{"compound": "4H-GeC", "space_group": "P63mc", "system": "neutral C vacancy (site 2 of 2), under -2% of biaxial strain in the (0001) plane, 32-atom cell", "method": "PBEsol", "mean outward displacement of first-shell atoms from the defect site [Å]": -0.037, "largest displacement magnitude among host-lattice atoms [Å]": 0.068}
{"compound": "rhombohedral ordered Ge₀.₇₅Si₀.₂₅", "space_group": "R3̄m, #166", "system": "neutral Ge-on-Si antisite defect, supercell size: 32 atoms", "method": "PBE", "mean outward displacement of first-shell atoms from the defect site [Å]": 0.038, "largest displacement magnitude among host-lattice atoms [Å]": 0.044}
{"compound": "Bi2Ru2O7", "space_group": "I41/amd", "system": "neutral Bi-on-Ru antisite, 44-atom cell", "method": "r²SCAN", "mean outward displacement of first-shell atoms from the defect site [Å]": 0.237, "largest displacement magnitude among host-lattice atoms [Å]": 0.313}
{"compound": "tetragonal MoWGeSi₃", "space_group": "P4mm, #99", "system": "neutral missing Ge atom, supercell size: 24 atoms", "method": "PBEsol", "mean outward displacement of first-shell atoms from the defect site [Å]": -0.052, "largest displacement magnitude among host-lattice atoms [Å]": 0.150}
{"compound": "trigonal SnZrS₃Se", "space_group": "P3m1, #156", "system": "neutral S-on-Se antisite defect, supercell size: 24 atoms", "method": "PBE+D3(BJ)", "mean outward displacement of first-shell atoms from the defect site [Å]": -0.025, "largest displacement magnitude among host-lattice atoms [Å]": 0.026}
{"compound": "rhombohedral ordered Ga₀.₅Al₀.₅P", "space_group": "R3m, #160", "system": "neutral Ga-on-Al antisite defect (site 1 of 2), 32-atom supercell under -2.4% (0001) biaxial strain ({111} of the parent cubic lattice)", "method": "PBEsol", "mean outward displacement of first-shell atoms from the defect site [Å]": -0.004, "largest displacement magnitude among host-lattice atoms [Å]": 0.006}
{"compound": "hexagonal zirconium trichloride", "space_group": "P6₃/mcm, #193", "system": "neutral missing Zr atom, supercell size: 24 atoms", "method": "r2SCAN+D3(BJ)", "mean outward displacement of first-shell atoms from the defect site [Å]": 0.046, "largest displacement magnitude among host-lattice atoms [Å]": 0.426}
{"compound": "orthorhombic Fe₂MoB₄", "space_group": "Immm, #71", "system": "neutral missing B atom (5-fold site), supercell size: 35 atoms", "method": "PBEsol", "mean outward displacement of first-shell atoms from the defect site [Å]": -0.047, "largest displacement magnitude among host-lattice atoms [Å]": 0.081}